HSE06 on r2SCAN+rVV10 geometries run on antiparallel bilayer ZrSe2 with AbC AcB stacking, compressive normal stress of 1 GPa across the layers, letters run bottom to top, capital letters denote anions (remark: not checked against measurements) finished: average electrostatic potential at the top-layer atoms relative to the bottom-layer atoms = 52.5 mV
ωB97M-V//ωB97X-D3(BJ) run on the gas-phase dissociative electron attachment e⁻ + MgCl(SH) → Mg(SH) + Cl⁻ (remark: not checked against measurements) finished: thermochemical threshold at 0 K = 1.25 eV
LC-ωPBE-D3(BJ)/SMD//B3LYP-D4 run on cleavage of the Si-N bond in Si(NH2)2F-NHSiH3 (a Si3N4 model cluster) by aqueous F⁻, with 4 extra explicit water molecules and 1 M etchant, via an associative route (remark: this method missed its lab check; the change with temperature is unreliable; probably overstates the barrier, as another protonated group would leave first; ωB97M-V's Si-N barriers are far below those from measured etch rates) finished: log₁₀(k_TST/s⁻¹) per bond (80 °C, [etchant] = 1 M) = -0.1
HSE06 on r2SCAN geometries run on a-In–Ga–Zn–O with cation ratio In:Ga:Zn = 1:3:6, Zn atom (neighbours O at 1.90, 1.95, 2.05 and 2.07 Å; nearest metal Zn at 2.83 Å; 4.55 Å from the defect) at an O vacancy (charge +1; the missing O was bonded to 1 In, 2 Ga and 1 Zn; nearest metals Ga at 1.7 Å, Zn at 2.2 Å, In at 2.6 Å, Ga at 2.8 Å and Ga at 3.1 Å) (remark: not checked against measurements; a learned potential made the glass; the isotropic part lacks core polarization; this form is never the stable one in HSE06) finished: isotropic part of the ⁶⁷Zn hyperfine interaction = 16.1 MHz, smallest-magnitude principal component of the zinc-67 hyperfine interaction = 15.5 MHz, intermediate-magnitude principal value of the ⁶⁷Zn hyperfine tensor = 15.7 MHz, largest-magnitude ⁶⁷Zn A-tensor principal component = 17.2 MHz
HSE06 on r2SCAN+rVV10 geometries run on Pca2₁ Hf0.5Zr0.5O2 with 6.25% Sr on cation sites, compensated by vacancies on 3.12% of O sites, (001) film, in-plane biaxial strain -2%, a single quasi-random Hf15Zr15Sr2O62 configuration (remark: not checked against measurements) finished: computed electronic band gap (counting any defect levels) = 5.23 eV
ωB97M-V//r2SCAN+rVV10 run on amorphous Si3N4 with 4.3 NH2 and 4.3 NH per nm², etch step (*N)3Si(NH2) + HF(g) + HF(g) → (*N)2SiF(NH2) + *NH + HF(g) (HF breaking the Si-N back bond, with a second HF as the proton's relay), reactant-state bonds at one Si centre: r(Si–N) = 1.73/1.73/1.79/1.79 Å, cell area = 1.16 nm² (remark: r2SCAN+rVV10 missed its lab check on barriers; a higher saddle may lie on the way; its edge-sharing tetrahedra may be unusually reactive; one patch of a glass that a learned potential made; one site of one small amorphous model; the saddle may be that of another motion; the surface is metastable, as it has a lower form) finished: ΔE‡ relative to the adsorbed state = 0.74 eV, transition state energy with respect to the separated reactants = -0.78 eV, reverse barrier height referenced to the adsorbed products = 1.91 eV, overall activation energy with desorption included, taken as the largest climb from any state to a later one = 0.74 eV
r2SCAN meta-GGA run on c-boron nitride, vacancy on the N sublattice paired with H in an interstitial position (V_N–H_i), charge 0, atom: B with 1 H at 1.11 Å and 3 N at 1.54 Å, 1.1 Å from the defect finished: net Bader charge on B in the ground state = 2.05 e, Bader charge difference Δq of B (defective minus pristine crystal) = -0.14 e
r2SCAN+rVV10 run on amorphous SiBCN with 8% H (modelled as Si28B24N54C8H10), one N2 molecule, at one cell's lowest site, centred 3.09 Å from the nearest atom of the undisturbed glass, closest contact N to H 2.66 Å, at rest (remark: the glass is a bond-switching model; bonds of the glass change; for the intact gas, which may also react with the glass; counted from a lower form of the glass) finished: guest harm. vib. freq. (highest, glass fixed) = 2480 cm-1, 2nd highest harmonic frequency from the guest-only partial Hessian = 180 cm-1, 3rd highest harmonic eigenfrequency of the guest with the glass immobilised = 140 cm-1, harmonic wavenumber ν̃ of the 4th highest guest mode in a rigid glass matrix = 100 cm-1, harmonic wavenumber ν̃ of the 5th highest guest mode in a rigid glass matrix = 70 cm-1
r2SCAN meta-GGA run on a-In–Ga–Zn–O with cation ratio In:Ga:Zn = 1:2:1, Ga atom (bonded to 4 O at 1.84 to 1.89 Å), undefected host, quenched structure no. 3 (remark: such values missed their lab check; a learned potential made the glass) finished: C_Q(⁷¹Ga) = -9.5 MHz, ηQ = 0.66
DD-RSH-CAM run on diamond cubic Si (space group Fd-3m), Ir on Si's site finished: maximum stable charge state, q_max = 1 e, lowest charge state that is stable = -1 e
r2SCAN+rVV10 run on SiO2 with an amorphous structure, reaction Si-O + H2 → Si-H + H-O of one molecule with one Si-O bond, at the TS for cleavage of one typical Si–O bond (length 1.62 Å, Si–O–Si angle 139°, Si center bound to 4 O, departing O to 2 Si) (remark: a learned potential made the glass; the highest of 2 saddles) finished: imaginary wavenumber ν̃‡ with the spectator glass atoms fixed = 729 cm-1, d(Si–O) between the attacked and leaving atoms = 1.81 Å, d(Si–H) between the attacked atom and the attacking atom from the molecule = 1.66 Å, H(attacking)–H(transferred) distance = 1.28 Å, interatomic distance between the departing O and the migrating H = 1.06 Å
non-spin-polarized r2SCAN+rVV10//rev-vdW-DF2 in VASP run on the reaction CH2CO* → CH2* + CO* on CoSi2(111) (remark: the same calculation in rev-vdW-DF2 missed its lab check; these minima needn't be the lowest) finished: intrinsic forward barrier from the minimum immediately before the transition state = 0.472 eV, reverse barrier from the local minimum just after the transition state = 1.249 eV